Simulation summary

LAK + Landauer transport predicts that C interstitial at the asymmetric Σ75 (3 -4 0)/(2 -11 10) grain boundary in bcc Mo (52.2°) (site ranked 2 of 140 by stability with a machine-learned interatomic potential (1 = most stable), 0.67 solute atoms/nm²) (remark: the same calculation in r2SCAN missed its lab check on pure metals' clean boundaries) has a solute contribution to the specific grain boundary resistance of 0.014 fΩ m², a specific resistance (resistance × area) of 1.01 fΩ m², a mean reflection coefficient for electrons arriving from the (3 -4 0) grain of 53.9 %, a mean reflection coefficient for electrons arriving from the (2 -11 10) grain of 53.1 % and a specific Landauer conductance (per unit area) of 0.5284 ×10¹⁵ S/m².

LAK + Landauer transport gives Cu at the symmetric (11-21)[1-100] tilt GB in Ru (hcp) (on Ru sites, solute coverage 1.19 atoms/nm²) (remark: the same calculation in r2SCAN missed its lab check on pure metals' clean boundaries; may not be converged) a solute contribution to the specific grain boundary resistance of 0.065 fΩ m², a specific resistance (resistance × area) of 0.462 fΩ m², an electron reflection coefficient R (mean) of 42.0 % and a specific Landauer conductance (per unit area) of 0.9092 ×10¹⁵ S/m².

PBEsol + Landauer transport predicts that the fcc Cu Σ9 (221)[1-10] symmetrical tilt grain boundary containing P (on Cu sites, solute coverage 2.61 atoms/nm²) (remark: the same calculation in r2SCAN missed its lab check on pure metals' clean boundaries; may not be converged) has a solute contribution to the specific grain boundary resistance of 0.141 fΩ m², a specific resistance (resistance × area) of 0.387 fΩ m², an electron reflection coefficient R (mean) of 30.6 % and a specific Landauer conductance (per unit area) of 0.7904 ×10¹⁵ S/m².